DFT results

| Formula | Symmetry | Method | Constant-volume specific heat (Cv, 298 K) [J/(g K)] |
|---|---|---|---|
| As2O3 | P21 | r2SCAN+rVV10 | 0.477 |
| Sr5As2P6 | C2/m | r2SCAN+rVV10 | 0.384 |
| NiMg7Si4O16 | P-1 | r2SCAN+U | 0.786 |
| Ga2GeO4 | Ama2 | r2SCAN | 0.482 |
| ZrCuTlSe3 | Cmcm | r2SCAN | 0.242 |
| RuCa2SbO6 | P21/c | r2SCAN | 0.489 |
| Cs7Cd3Br13 | I4/mcm | r2SCAN+rVV10 | 0.245 |
| Na2ZnPO5H | P21/c | r2SCAN | 0.759 |
| Mg2Cd2TeSe3 | C2 | r2SCAN+rVV10 | 0.296 |
| Sr2P7Br | P213 | r2SCAN | 0.465 |
| Lu2Si2O7 | P43212 | r2SCAN | 0.361 |
| WCu2O5 | C2/m | r2SCAN | 0.392 |
| NiCrO5P | C2/c | r2SCAN+U | 0.599 |
| chalcopyrite CdSiSb2 | - | r2SCAN+rVV10 | 0.243 |
| VMg3O4 | Cmmm | r2SCAN+U | 0.794 |
| Sr3Tl2I8 | C2/m | r2SCAN+rVV10 | 0.190 |
| BaNaBO3 | C2/m | r2SCAN | 0.496 |
| Rh2Te2IBr | Cm | r2SCAN+rVV10 | 0.215 |
| HgZnSe2 | Pmn21 | r2SCAN+rVV10 | 0.226 |
| Zn2TeSe | R3m | r2SCAN+rVV10 | 0.283 |
| Ga2MnSe4 | I-42m | r2SCAN | 0.323 |
| HfMnMgSe4 | Imma | r2SCAN | 0.290 |
| POF | P21 | r2SCAN+rVV10 | 0.797 |
| C6H12N6O10Zn | P-1 | r2SCAN+rVV10 | 1.03 |